r²SCAN gives Zr2RuIn intermetallic (space group P4/mmm, #123) (external pressure of 16 GPa) (remark: without LO-TO splitting) a highest phonon wavenumber at q = 0 (without LO–TO splitting) of 235 cm-1.
DD-RSH-CAM gives Cs2SeF2Cl4 (space group I4/mmm, #139) a calculated E_g (direct) of 5.209 eV.
r²SCAN predicts that Ti2MoSb (titanium molybdenum antimonide) (space group P4/mmm, #123) has a crystallographic density D_x of 7.540 g/cm^3, a nearest-neighbor distance averaged over all atoms of 2.797 Å, a cell parameter a of 3.443 Å, a length of lattice vector c of 5.825 Å and an average Mo-site bond length (10 nearest neighbors) of 2.820 Å.
r²SCAN gives AlVO4 (aluminum vanadium oxide) (space group C2/m, #12) (remark: doubtful: two programs disagree under PBEsol) a harmonic average of the effective mass of holes over crystal directions of 3.508 m_0.
r2SCAN+D3(BJ)-ATM gives Al3GaN3P (space group Cm, #8) an excess enthalpy over a mechanical mixture of Cm Ga4N3P and Cm Al4N3P of 4.947 meV/atom.
DD-RSH-CAM predicts that 3R-AgAlO2 ((0001) biaxial strain, ε = +1%) has a calculated E_g (direct) of 5.159 eV.
GW (G₀W₀@HSE06) predicts that Sc2GaN3 (scandium gallium nitride) (space group C2/c, #15) (fixed Sc2InN3 cell) has a calculated E_g (direct) of 2.658 eV.
B1WC predicts that Cs2InBiCl6 (cesium indium bismuth chloride) (space group Fm-3m, #225) has a calculated E_g (direct) of 1.629 eV.
LDA predicts that TeSe2 (space group C2/m, #12) has a calculated band gap of 0.19 eV.
PBEsol predicts that Na2Sc2S3Te (space group C2, #5) has a V/N of 26.3 Å^3/atom.
PBEsol+DMFT gives MoRu intermetallic (space group Pmma, #51) (fixed MoPt cell) a calculated band gap of 0.00 eV. Experiment gives unstrained Mo0.5Ru0.5 (alloy) a band gap of 0 eV (a metal, no gap).
r²SCAN predicts that BaCu2O2 (barium copper oxide) (space group I41/amd, #141) has a static relative permittivity of 14.7.
r²SCAN predicts that Na2LiAlH6 (sodium lithium aluminum hydride) (space group Fm-3m, #225) has a static relative permittivity of 11.8.
PET-OMAD-S (machine-learned potential) predicts that LiIrS2 (lithium iridium sulfide) (space group P63/mmc, #194) has a V/N of 16.4 Å^3/atom.
PBEsol predicts that BeZn3Se3Te (space group R3m, #160) (remark: doubtful) has a static relative permittivity of 10.3.
Stillinger-Weber (force field) predicts that HgZn7S6Te2 (space group P3m1, #156) ((0001) biaxial strain, ε = +3%) has a V/N of 23.4 Å^3/atom.
r²SCAN gives Ca2MgCo2 intermetallic (space group Immm, #71) (fixed Ca2MgRh2 cell) an average DOS within approximately ±0.2 eV of the Fermi level of 0.623 states/eV per atom, a degree of spin polarisation around E_F of -29.57 % and a largest local magnetic moment (spin contribution) of 1.665 μB.
PBEsol gives SrAl2C2 (strontium aluminum carbide) (space group P-3m1, #164) ((0001) biaxial strain, ε = +1%) a strain energy of 2.420 meV/atom and an average of the two in-plane principal stresses (tension taken as positive) of 2.885 GPa.
BEEF-vdW gives ordered MgSe0.75Te0.25 (space group R3m, #160) a calculated E_g (direct) of 1.648 eV.
SG4 predicts that LaAuCuGa intermetallic (space group R3m, #160) has an average DOS within approximately ±0.2 eV of the Fermi level of 0.661 states/eV per atom and a mean Fermi speed of 3.971 10⁵ m/s.
HISS gives B5N2As2Sb (space group R3m, #160) a V/N of 11.2 Å^3/atom.
r2SCAN+D3(BJ) gives Al2Ga2TeSSe4 (space group Pm) (remark: doubtful) a harmonic average of the effective mass of holes over crystal directions of 0.578 m_0.
RPA@r2SCAN predicts that CsRbH2Se2 (space group Pm) has a ΔH_f of -0.84 eV atom⁻¹.
SevenNet-l3i5 (machine-learned potential) gives CaRuRhP2 (space group I-4m2) a Hill-averaged shear modulus G_H of 48.48 GPa, a Young's modulus E in the Hill approximation of 126.3 GPa, an elastic modulus C11 of 232.1 GPa, an elastic modulus C12 of 110.1 GPa, an elastic modulus C13 of 66.03 GPa and an elastic modulus C33 of 108.7 GPa.